DFT-r2SCAN gives Hf2Cr4Ge3C3 (C2/c) a nearest neighbours (Cr–C) of 2.03 Å, a nearest neighbours (Hf–C) of 2.23 Å and a nearest neighbours (Cr–Ge) of 2.64 Å.
DFT-r2SCAN predicts that Zr6Ge2B (P-62m, No. 189) has a nearest neighbours (Zr–B) of 2.53 Å and a nearest neighbours (Zr–Ge) of 2.88 Å.
DFT-r2SCAN gives Sn2RuHf6 (P-62m, No. 189) a nearest neighbours (Hf–Ru) of 2.64 Å and a nearest neighbours (Hf–Sn) of 3.00 Å.
DFT-r2SCAN gives NiCrCaP2 (I-4m2, No. 119) a nearest neighbours (Cr–P) of 2.29 Å, a nearest neighbours (Ni–P) of 2.29 Å and a nearest neighbours (Ca–P) of 3.10 Å.
DFT-r2SCAN gives BaGa2O4 (C2) a nearest neighbours (Ga–O) of 1.80 Å and a nearest neighbours (Ba–O) of 2.59 Å.
DFT-r2SCAN predicts that Fe5ZrB2 (Immm, No. 71) has a nearest neighbours (Fe–B) of 2.18 Å and a nearest neighbours (Zr–B) of 2.59 Å.
DFT-r2SCAN gives Ru3HfSc2Ge3 (Amm2, No. 38) a nearest neighbours (Ru–Ge) of 2.47 Å, a nearest neighbours (Sc–Ge) of 2.73 Å and a nearest neighbours (Hf–Ge) of 2.76 Å.
DFT-r2SCAN gives Rh3GdB2 (P6/mmm, No. 191) a nearest neighbours (Rh–B) of 2.19 Å and a nearest neighbours (Gd–Gd) of 3.05 Å.